DFT results

In experiments on unstrained MnAs (hexagonal, P63/mmc), the density is 6.2 g/cm³ (X-ray diffraction). MnAs (Pnma) (-1.5% biaxial strain in the (001) plane) was studied in PBEsol, where its lattice constant a equals 5.339 Å, its lattice constant b equals 3.322 Å, its lattice constant c equals 6.045 Å, its density equals 8.045 g/cm³, its mean distance to the nearest neighbour equals 2.326 Å and its shortest distance from As to its first shell of neighbours equals 2.326 Å.
Within PBE, WVO4 (I-4m2) (started as I-4m2) is found to have a lattice constant a of 3.912 Å, a lattice constant c of 9.566 Å, a density of 6.778 g/cm³, a mean distance to the nearest neighbour of 1.966 Å and a shortest distance from W to another atom of 1.947 Å.